| Formula | Space group | Case | Theory | Result | experiment |
|---|---|---|---|---|---|
| ZnFe2(SeO4)4 | P-1 | - | r2SCAN+U | average volume per atom 16.6 A^3/atom | - |
| lanthanum bismuth oxide La₃BiO₇ | #63 | chlorine interstitial | the study of a defect (r2SCAN, against HSE06's band edges) | ΔHf of the defect at EF = E_VBM + Eg/2 in its most favorable growth limit 3.84 eV; formation energy of interstitial Cl at mid-gap, referenced to elemental Cl 1.97 eV | - |
| BiTi2O4 | C2/m | - | DFT (r2SCAN) | average volume per atom 17.7 A^3/atom | - |
| rock-salt CaO | Fm-3m | - | r2SCAN, without spin-orbit coupling, over all directions | conduction-band effective mass 0.57 m0 | CaO (phase not stated): electron mass = 0.68 m_e (700 to 800 K, polaron, Hall mobility) |
| Li₂Ba₂SrCaSi₂N₆ | #9 | - | DFT (r2SCAN) | ΔE vs. competing phases 23 meV/atom | - |
| Cr₂B₉P₁₃ | #160 | - | hybrid DFT (HSE06) | average volume per atom 12.2 A^3/atom | - |
| Ir6ZnGa4Al | P4mm | - | DFT (r2SCAN) | ΔHf -0.54 eV atom⁻¹ | - |
| Nb₂CBi₂ | #164 | - | DFT (r2SCAN) | G-modulus 24 GPa; Young's modulus 59 GPa | - |